- vacancy-compensated Al-doped Pca2₁ HfO2, Al on 18.8% of cation sites and vacancies on 4.69% of O sites, relaxed lattice parameters and positions (zero stress), one Hf26Al6O61 SQS, no configurational averaging: r²SCAN+rVV10 (remark: the polar phase is strongly distorted) average transverse effective charge Z*T of Al 3.22 e, average transverse effective charge Z*T of Hf 5.07 e, average transverse effective charge Z*T of O -2.48 e
- the gas-phase ion-pair formation e⁻ + Ag(N2) → Ag⁻ + N2⁺ + e⁻: PBE0-D3(BJ)//ωB97X-D3(BJ) (remark: not checked against measurements) 0 K thermochemical limit for the reaction 14.63 eV
- AlN, N interstitial, charge -2, spin 1/2, about Cs symmetry, nucleus: Al with 5 N at 1.92 to 2.06 Å, 1.97 Å from the atom with the most spin: DD-PBE0 on HSE06 geometries (remark: this charge is never the stable one) Voronoi atomic spin population ρ 0.017 electrons
- cleavage of the Si–H bond in the SiH2(GeH3)–H cluster model of SiGe by HF2⁻ in aqueous solution, with 3 extra explicit water molecules and 1 M etchant, via an associative route: B3LYP-D4/C-PCM (remark: this method missed its lab check) Gibbs free energy at 25 °C of the upper point relative to the lower point (points taken from the ωB97M-V barrier) 90.1 kJ mol⁻¹
- amorphous In-Ga oxide (In:Ga = 3:1), Ga atom (bonded to 4 O; 3.14 Å from the defect) at interstitial H (charge -1; as H on metal; nearest metals In at 1.8 Å, In at 1.9 Å, Ga at 3.1 Å, In at 3.2 Å and In at 3.4 Å): r2SCAN meta-GGA (remark: not checked against measurements; a learned potential made the glass; usually not the lowest form at this charge; includes a lasting rearrangement of the glass; without the cell's charged background, about 0.2 eV higher per unit of positive charge; with the core hole its sign may differ) ΔEB(Ga 1s, initial state) with respect to the pristine-film Ga average -0.33 eV, initial-state Ga 1s core-level binding energy shift relative to the same atom in the defect-free structure -0.12 eV
- the aqueous cleavage of the Si-O bond of Si(CH3)-O at a corner of the cage Si4O6, whose other corners bear H (a cluster model of a low-k organosilicate) by HF, 3 further explicit waters, etchant at 1 mol/L, associative path: B3LYP-D4/C-PCM (remark: this method missed its lab check) Gibbs free energy at 25 °C of the upper point relative to the lower point (points taken from the ωB97M-V barrier) 52.7 kJ mol⁻¹
- a-In–Ga–Zn–O with cation ratio In:Ga:Zn = 1:1:4, 12 O atoms (those within 4 Å of the defect) at an O vacancy (charge 0; the missing O was bonded to 4 Zn; nearest metals Zn at 1.7 Å, Zn at 1.9 Å, Zn at 1.9 Å, Zn at 3.0 Å and In at 3.4 Å): r2SCAN meta-GGA (remark: not checked against measurements; a learned potential made the glass) mean initial-state O 1s core-level shift (CLS) in binding energy vs. the same atoms without the defect -0.06 eV
- gaseous InMeCl, name: chloro(methyl)indium: PBE0-D3(BJ)//ωB97X-D3(BJ) (remark: not checked against measurements) ionisation energy (vertical) 7.97 eV, IE_ad 6.94 eV, vertical electron affinity EA_v 1.58 eV, adiabatic electron affinity (EA_a) 2.01 eV, first VDE of the corresponding monoanion 2.25 eV
- gas-phase dissociative electron attachment e⁻ + ZrCp(OH)2 → Zr(OH)2⁻ + Cp: r²SCAN-D4//ωB97X-D3(BJ) (remark: not checked against measurements) 0 K thermochemical limit for the reaction 4.01 eV
- isolated neutral Ga–Pb diatomic system, lowest state found, a positive value means Pb is the positive end of the dipole: scalar-relativistic r²SCAN dipole moment at a separation of 0.8 Å -3.16 D, dipole moment at a separation of 0.9 Å -1.03 D, dipole moment at a separation of 1 Å -0.43 D, dipole moment at a separation of 1.1 Å 0.05 D, dipole moment at a separation of 1.2 Å 0.26 D, dipole moment at a separation of 1.3 Å 0.30 D
- amorphous In-Zn-O with In:Zn = 1:3, Zn atom (bonded to 4 O; 2.08 Å from the defect) at an O vacancy holding one H (charge -1; as H on metal; the missing O was bonded to 1 In and 3 Zn; nearest metals Zn at 1.5 Å, Zn at 2.0 Å, Zn at 2.1 Å, In at 2.1 Å and In at 3.5 Å): HSE06 on r²SCAN geometries (remark: such values missed their lab check; a learned potential made the glass; it may ionize in a larger cell; metals trap two of the electrons, and in HSE06 such forms are almost never as stable as charge +1; the sign means little, as η is near 1) ⁶⁷Zn quadrupolar coupling constant C_Q -30.9 MHz
- Si vacancy with added 2 H near the interface of Si3N4 on Si(001), z = 3.8 Å into Si, with z = 0 at interface 1: HSE06 hybrid DFT (remark: one site in one model; the defect moves or rebonds away from this site; includes a wider rearrangement of the stack; not checked against measurements) binding energy (positive if bound) relative to 2 separate atoms of interstitial H 8.5 Å into the Si (Fermi level at mid-gap of Si) 3.65 eV, binding energy (positive if bound) relative to 2 separate atoms of interstitial H 8.5 Å into the Si (Fermi level at the CBM of Si) 3.37 eV
- the gas-phase dissociation TiCl3(NC4H8) → TiCl3 + NC4H8, ligand: pyrrolidino: r²SCAN-D4//ωB97X-D3(BJ) (remark: not checked against measurements) bond dissociation energy (BDE) at 0 K 3.17 eV
- gaseous Ti2(OiPr)4Cl4 in the saturated vapor over solid Ti2(OiPr)4Cl4, molecular solid, space group: P21/c, formula units per primitive cell: 2: rev-vdW-DF2 (remark: this method missed its lab check on differences between like compounds; melting and decomposition are ignored; this method overstates metal-organics' vapor pressures, on average over tenfold; a very soft mode may overstate the entropy and pressure; this functional's sublimation energies depend on the pseudopotentials) equilibrium mole fraction at the temperature corresponding to a vapor pressure of 1 mmHg 2.2e-07
- tetragonal (P42/nmc) phase of ZrO2 doped with Sr on 3.12% of cation sites, with 1.56% of the O sites vacant for charge compensation, coherent with the (001) plane of the polar phase at -3% biaxial strain, in its own most stable orientation, one SQS supercell (Zr31SrO63): r²SCAN+rVV10 average Bader charge of Sr 1.58 e, average Bader charge of Zr 2.69 e, average Bader charge of O -1.35 e
- removal of one chlorine atom from an isolated AlHCl2 molecule to leave AlHCl: PBE0-D3(BJ)//ωB97X-D3(BJ) (remark: not checked against measurements) bond dissociation energy (BDE) at 0 K 4.92 eV
- SiO2 on strained Si0.75Ge0.25(001), lattice-matched in-plane to Si, Si dangling bond (backed by two Si and one Ge, a centre of the Pb family) near the interface, 0.9 Å into the Si0.75Ge0.25 from interface 1, total charge 0, reaction: Si• + NH3 → Si-NH2 + H: HSE06 + transition-state theory with a kT/h prefactor (remark: one path at one site in one model; the bonds that change differ from those named; the released atom ends up bonded, not free; may include a change elsewhere in the stack; the products have a lower arrangement; not checked against measurements) log10 k_−1 (k_−1 in s⁻¹, reverse step, ZPE-corrected) at 125 °C 6.5, log10 k_−1 (k_−1 in s⁻¹, reverse step, ZPE-corrected) at 400 °C 9.4
- beta-Si3N4 (space group P63/m), Fe on Si's site, charge +1, spin 5/2, about Cs symmetry, nucleus: Si with 4 N at 1.71 to 1.76 Å, 3.23 Å from the atom with the most spin: r²SCAN on HSE06 geometries (remark: a state with opposed spins is lower; not HSE06's ground state) Voronoi atomic spin population ρ 0.007 electrons
- pseudomorphically strained Rh thin film on an adsorbate-free TiC(100) substrate: r²SCAN+rVV10 ε∥ vs. own fcc (100) (+ tensile, − compressive) 14.1 %, equi-biaxial in-plane strain referenced to volume-matched bcc (100) (positive = tensile) 1.6 %
- reaction SiH4* → SiH3* + H* on Ni-terminated δ-Ni2Si(100) (axes b < a < c) precovered with 1.9 (EtCp) per nm², A = 1.57 nm²: RPBE//rev-vdW-DF2 (remark: it may split as it lands; the top lies below the separated reactants or products) forward barrier Ea,fwd, referenced to the adsorbed reactant 0.05 eV
- octafluorocyclobutane adsorbed on amorphous HfO2 with 6.7 OH per nm², molecular adsorption, coverage 0.84 nm⁻²: ωB97M-V//r²SCAN+rVV10 (remark: not checked against measurements; one small patch, and a learned potential made the glass) adsorption energy (negative if bound) -0.68 eV
- low-density a-InGaZnO4 (ρ = 5.24 g/cm³), In atom (neighbours O at 2.03, 2.16, 2.21 and 2.24 Å; nearest metal In at 3.03 Å; 2.46 Å from the defect) at an O vacancy (charge +1; the missing O was bonded to 2 In and 2 Zn; nearest metals In at 2.2 Å, Zn at 2.4 Å, In at 2.5 Å, Zn at 2.6 Å and Ga at 3.7 Å): LAK on r²SCAN geometries (remark: not checked against measurements; a learned potential made the glass; the isotropic part lacks core polarization; this form is never the stable one in HSE06) a_iso(¹¹⁵In) 1725 MHz, ¹¹⁵In hyperfine coupling tensor principal component (smallest in magnitude) 1674 MHz, principal value of A(¹¹⁵In) with the second-largest magnitude 1681 MHz, largest-magnitude principal value of the ¹¹⁵In hyperfine tensor 1819 MHz
- Mo (space group Im-3m, #229), pulled along [100] under a steady isostatic pressure of 8 GPa, otherwise free to deform, stress and strain zeroed after pressurization: RPBE (remark: not checked against measurements) ideal tensile strength (first maximum of the true stress) 29.5 GPa, critical engineering strain εc at peak tensile stress 12.5 %
- O vacancy near the interface of orthorhombic Hf0.5Zr0.5O2(100) on amorphous Al2O3, 0.0 Å into the amorphous Al2O3 from interface 1, total charge 0, reaction: among the atoms of the O vacancy + H2, a step that breaks Al-H and Al-H and forms Zr-H and Hf-H: HSE06 hybrid DFT (remark: one path at one site in one model; the products have a lower arrangement; not checked against measurements) ΔEFS vs. neutral site + H2(g) -1.07 eV